First-principles data

gaseous Mg(NEt2)(OH)⁺, doublet, cation of: (diethylamido)(hydroxo)magnesium / ωB97X-D3(BJ) / zero-point energy: 4.082 eV
cyclo[CH$_{2}$CH$_{2}$CH$_{2}$CHCH$_{2}$CH$_{2}$CHCH]* on Ru(0001) / rev-vdW-DF2 / shortest C–Ru bond length between adsorbate and surface: 2.18 Å / shortest H–Ru bond length between adsorbate and surface: 1.81 Å / longest C-H bond length in the adsorbate: 1.20 Å / maximum C-C bond length within the adsorbate: 1.54 Å
amorphous InGaZnO$_{4}$ quenched at 270 K/ps, O atom (bonded to 1 In and 3 Zn; to 1 In, 1 Ga and 2 Zn without the defect; 2.66 Å from the defect) at interstitial H (charge -1; as H on metal; nearest metals Ga at 1.6 Å, Zn at 2.5 Å, Zn at 2.8 Å, Ga at 3.1 Å and Ga at 3.2 Å) / r2SCAN (remark: not checked against measurements; a learned potential made the glass; usually not the lowest form at this charge; without the cell's charged background, about 0.2 eV higher per unit of positive charge; with the core hole its sign may differ) / O 1s binding energy shift without final-state effects, relative to the O average in the defect-free film: -0.03 eV / initial-state O 1s core-level binding energy shift relative to the same atom in the defect-free structure: -0.18 eV
m-HfO$_{2}$, interstitial hydrogen atom neighboring a native oxygen interstitial ($\mathrm{H_{i}}$–$\mathrm{O_{i}}$), charge 0, spin 1/2, about C1 symmetry, nucleus: Hf with 8 O at 2.09 to 2.38 Å, 2.19 Å from the atom with the most spin / DD-PBE0 on HSE06 geometries (remark: this charge is never the stable one) / Voronoi spin population of the atom: -0.008 electrons
methylated amorphous SiO2 (a model of SiOCH), with 2.8 Si-CH3 and 1.4 OH per nm², imidazole adsorbed, 1.45 nm² cell / r²SCAN+rVV10 (remark: one patch of a glass that a learned potential made; the slab may have a lower form) / shortest N–H distance between the molecule and the surface (N in the molecule, H in the surface): 1.59 Å / shortest H–O distance between the molecule and the surface (H in the molecule, O in the surface): 1.86 Å / total Bader charge of the adsorbed molecule: 0.07 e
SiO2 on the polar faces of 4H-SiC (model 4), added Cl atom (bonded to 1 C at 1.79 Å; 0.9 Å into the amorphous SiO2 from the interface at the Si face (0001) of 4H-SiC) at a C dangling bond (backed by three C, a C on a Si site of the top layer) with added Cl (charge 0; at the interface at the Si face (0001) of 4H-SiC) in a stack / HSE06 ΔSCF (remark: atoms' shifts narrowly missed their lab check; one small model of the interface) / binding energy of the chlorine 2p3/2 core level from the top of the 4H-SiC valence band, calibrated using one experimental line: 197.24 eV
4H-SiC, chromium substitutional on carbon ($\mathrm{Cr_{C}}$), 4H lattice with 1·10²⁰ cm⁻³ off-site Cr_C(k) centers, similar to vacancy-interstitial complexes, q = +1, 3 unpaired electrons each, ignoring phonon scattering by electrons and holes / PBEsol (partly with r²SCAN force constants) + T-matrix and Boltzmann transport (remark: the same calculation in r2SCAN missed its lab check on dopants that give free carriers; leaves out scattering by the defect's spin or reorientation; from a small supercell, whose images affect the defect strongly) / mean phonon-defect scattering rate τ⁻¹ at 2 THz from the mass perturbation V$_{M}$ alone: 0.18 ns⁻¹ / mean phonon-defect scattering rate τ⁻¹ at 3 THz from the mass perturbation V$_{M}$ alone: 1.1 ns⁻¹ / mean phonon-defect scattering rate τ⁻¹ at 4 THz from the mass perturbation V$_{M}$ alone: 4.6 ns⁻¹ / mean phonon-defect scattering rate τ⁻¹ at 6 THz from the mass perturbation V$_{M}$ alone: 60 ns⁻¹ / mean phonon-defect scattering rate τ⁻¹ at 8 THz from the mass perturbation V$_{M}$ alone: 90 ns⁻¹ / mean phonon-defect scattering rate τ⁻¹ at 12 THz from the mass perturbation V$_{M}$ alone: 43 ns⁻¹
L10 PdZn (space group P4/mmm) / PBEsol (remark: not checked against measurements) / resistivity–mean free path product for transport along a, constant-λ approximation: 14.6 ×10⁻¹⁶ Ω m² / (ρ₀λ)_c, constant mean free path: 7.13 ×10⁻¹⁶ Ω m² / direction-averaged ρ₀λ product (constant mean free path approximation): 10.8 ×10⁻¹⁶ Ω m²
fluorinated wurtzite ZnO(10-10), with 11.9 F per nm², surface Zn atom (bonded to 3 F and O, and to Cl of the adsorbate; 1.4 Å below the adsorbate-free surface's top heavy atom; Zn-F 1.94 to 2.03 Å, Zn-O 2.09 Å, Zn-adsorbate Cl 2.45 Å) beside reacted HfCl4 (split into Cl3Hf (on F, O and Zn) and Cl (on Zn)), 0.75 nm⁻² coverage / HSE06 ΔSCF on r²SCAN+rVV10 geometries (remark: its lab check passed, but had no case like this; the surface is metastable, as it has a lower form; other products may be lower) / Zn 2p3/2 BE shift from the substrate signal: 0.44 eV
orthorhombic Cu$_{2}$GeSe$_{3}$, r²SCAN geometry, a < c < b setting / LAK + Boltzmann transport with a constant relaxation time (remark: the same calculation in r2SCAN missed its lab check on Hall coefficients for a constant mean free path; its Fermi surface is small, so slight doping could change this greatly; it has a gap, or nearly one, in some functional, so may be no metal; a component's sign depends on the scattering that is assumed; so anisotropic that a polycrystal's value can lie far from the mean) / ordinary Hall effect (OHE) coefficient in a weak a-axis magnetic field at 295 K (negative for electrons): -228 ×10⁻¹⁰ m³/C / ordinary low-field Hall coefficient R$_{H}$ for B ∥ b at 295 K (negative for electrons): -44.3 ×10⁻¹⁰ m³/C / low-field ordinary R$_{H}$ (295 K, H ∥ c): -219 ×10⁻¹⁰ m³/C / directional mean of the ordinary Hall coefficient for ω$_{cτ}$ ≪ 1 at 295 K (R$_{H}$ < 0 for electrons): -164 ×10⁻¹⁰ m³/C
H_i near the a-HfO$_{2}$/a-InGa$_{3}$Zn$_{2}$O$_{8}$ interface, depth of 1.9 Å in amorphous InGa$_{3}$Zn$_{2}$O$_{8}$ from interface 2, 1 O neighbor(s) in charge state +1, 1 In neighbor(s) in charge state -1, E$_{F}$ = E$_{VBM}$ of a-InGa$_{3}$Zn$_{2}$O$_{8}$, referenced to molecular H$_{2}$ / HISS (remark: one site in one model; includes a wider rearrangement of the stack; not checked against measurements) / ΔH$_{f}$ (q = +1): -4.15 eV
one In atom on free-standing monolayer 1T-TiS2 with two S vacancies, one in each face and as close as they can be / r²SCAN+rVV10 (remark: this method missed its lab check; includes a lasting relaxation of the sheet; the empty opening is metastable; a site away from the opening is lower) / binding energy at the most stable site, relative to the free atom (positive = bound): 3.04 eV / adsorption energy at the most stable site relative to bulk In, negative if more stable than the bulk: -0.39 eV / energy of the most strongly bound site measured from the adatom state on the pristine sheet: -0.07 eV
bare rutile-phase TiO$_{2}$(110) slab, ligand transfer O* + CCl4 → O-CCl3* + Cl*, which hands Cl to a top Ti atom (originally bonded to 5 O), periodic surface cell, 1.15 nm² in area / r²SCAN+rVV10 (remark: other bonds change too; sensitive to the slab's thickness) / zero-point vibrational energy correction to the reaction energy, separated reactants to product: 0.06 eV
gas-phase dissociative electron attachment e⁻ + MoOCl(OiPr) → MoCl(OiPr) + O⁻ / r²SCAN-D4//ωB97X-D3(BJ) (remark: not checked against measurements) / thermochemical threshold at 0 K: 5.36 eV
OH- and H-passivated Si(100)-2×1 (one of each per dimer, OH lining one side of the row and H the other), C atom (bonded to 3 H and Ga; one of 3 alike) of intact adsorbed GaMe3, 0.85 nm⁻² coverage / r²SCAN ΔSCF on r²SCAN+rVV10 geometries (remark: its lab check passed, but had no case like this) / E$_{B}$(C 1s) (adsorbate-free surface E$_{vac}$ = 0, calibrated to one experimental line): 287.61 eV
amorphous indium gallium oxide with an atomic In:Ga ratio of 1:1, O atom (bonded to 1 In and 2 Ga; 3.19 Å from the defect) at an O vacancy holding one H (charge +1; as H on metal; the missing O was bonded to 2 In and 1 Ga; nearest metals In at 1.8 Å, In at 2.0 Å, Ga at 2.8 Å, In at 3.6 Å and Ga at 3.7 Å) / r2SCAN (remark: such values missed their lab check; a learned potential made the glass; includes a lasting rearrangement of the glass) / electric quadrupole coupling constant C_Q of the O-17 nucleus: 5.41 MHz / η$_{Q}$: 0.37
gas-phase ion-pair formation e⁻ + Sb(OEt)2 → Sb(OEt)⁻ + OEt⁺ (rearranged) + e⁻ / B2GP-PLYP-D3(BJ)//ωB97X-D3(BJ) (remark: not checked against measurements) / thermochemical threshold at 0 K: 8.07 eV
a-In–Ga–Zn–O with cation ratio In:Ga:Zn = 5:1:3, In atom (neighbours O at 2.07, 2.17, 2.17, 2.17 and 2.29 Å; nearest metal Zn at 3.19 Å; 4.63 Å from the defect) at an O vacancy (charge +1; the missing O was bonded to 4 In; nearest metals In at 2.0 Å, In at 2.4 Å, In at 2.6 Å, In at 2.6 Å and Zn at 3.3 Å) / HSE06 on r²SCAN geometries (remark: not checked against measurements; a learned potential made the glass; it may ionize in a larger cell; this method's Ga and In couplings were 30 to 70% too small in two measured radicals; the isotropic part lacks core polarization) / isotropic hyperfine constant A$_{iso}$ of ¹¹⁵In: 148 MHz / smallest-magnitude principal value of the ¹¹⁵In hyperfine tensor: 144 MHz / ¹¹⁵In HFCC (intermediate-magnitude principal component): 145 MHz / ¹¹⁵In HFCC (largest-magnitude principal component): 156 MHz
β-Si$_{3}$N$_{4}$, missing silicon atom neighboring an interstitial oxygen atom ($\mathrm{v_{Si}}$–$\mathrm{O_{i}}$), charge +3, spin 1/2, about C1 symmetry, nucleus: N with 1 O at 1.41 Å and 2 Si at 1.72 to 1.74 Å, 2.26 Å from the atom with the most spin / HSE06 / smallest-magnitude principal value of the ¹⁴N hyperfine tensor: 4.28 MHz / principal component of A(¹⁴N) with the second-largest magnitude: 4.43 MHz / largest-magnitude principal value of the ¹⁴N hyperfine tensor: 8.01 MHz / core-polarization contribution to the ¹⁴N isotropic hyperfine coupling constant: -0.72 MHz
F⁻-induced Si–O bond scission in the SiO$_{2}$ model cluster Si(OSiH$_{3}$)$_{2}$(OH)-OH in water, associative pathway, 3 additional explicit waters, etchant concentration 1 mol/L / PBE0-D3(BJ)/SMD//B3LYP-D4 (remark: this method missed its lab check) / Gibbs free energy of association of the separated reactants into the reactant complex at 25 °C: 13.7 kJ mol⁻¹ / Gibbs free energy change at 25 °C from the separated reactants to transition state 1 (Si-F bond-forming step): 44.2 kJ mol⁻¹ / Gibbs energy of the addition intermediate at 25 °C measured from the isolated reactants: 31.2 kJ mol⁻¹ / G$_{rel}$ of the second TS (Si–O bond rupture with 2 H transfers, 25 °C, isolated reactants = 0): 88.0 kJ mol⁻¹ / ΔG of the product complex vs. separated reactants (25 °C): 22.8 kJ mol⁻¹
the gas-phase abstraction SnCl2 + SiH3 → SnCl + SiH3Cl / ωB97M-V//ωB97X-D3(BJ) / Eckart tunneling correction factor for the highest transition state at 100 °C: 1 / Eckart tunneling correction factor for the highest transition state at 200 °C: 1 / Eckart tunneling correction factor for the highest transition state at 300 °C: 1 / Eckart tunneling correction factor for the highest transition state at 400 °C: 1
AlCl3 on 1 ML H-capped Ge(110) (one H atop each top Ge), molecular adsorption, coverage 0.74 nm⁻² / rev-vdW-DF2//r²SCAN+rVV10 (remark: not checked against measurements) / E$_{ads}$ (vs. ½ Al$_{2}$Cl$_{6}$): -0.09 eV
S diffusion along the coincidence interface of Cu(111) with β-Si3N4(0001), commensurate 9:1 interface supercell, rotated 0°, Si$_{3}$N$_{4}$ strained -0.3%/-0.3% / RPBE (remark: the same calculation in r2SCAN missed its lab check; an idealized interface) / E$_{m}$(S_Cu–V_Cu) along [-101]: 1.73 eV / E$_{m}$(S_Cu–V_Cu) along [1-21]: 1.73 eV
reaction Co(tmeda)Cl2* → CoCl2* + tmeda* on Al/Co-terminated CoAl(110), tmeda: tetramethylethylenediamine / r²SCAN+rVV10//rev-vdW-DF2 (remark: the same calculation in rev-vdW-DF2 missed its lab check; the energy of spin polarization is rev-vdW-DF2's; may be off by tenths of an eV, from the treatment of spin; may be too high, as its change with spin is borrowed; only an estimate, as no saddle converged; the slab's lower magnetic state isn't used) / E$_{TS}$ − E$_{IS}$, with the adsorbed reactant as initial state: 0.88 eV